Computed values

| Compound | Space group | Case | Method | Remark | Quadrupole coupling eQVzz/h of ⁷³Ge [MHz] | Net spin on the atom (in its Voronoi cell) [electrons] |
|---|---|---|---|---|---|---|
| α-quartz GeO2 | P3121 | vacancy of O next to interstitial H, charge 0, spin 1/2, about C1 symmetry, nucleus: Ge with 3 O at 1.79 to 1.81 Å, with the most spin | r2SCAN on HSE06 geometries | this charge is never the stable one | 34.1 | 0.370 |